Ru(0001) slab with H adatoms in threefold fcc sites at full monolayer coverage, S atom (bonded to 3 Ru of the surface) of adsorbed atomic S, adsorbate coverage of 0.99 per nm²
functional: r2SCAN+rVV10
S–Ru bond length to the surface: 2.30 Å
height z (z = 0 at the top heavy atom of the adsorbate-free surface): 1.8 Å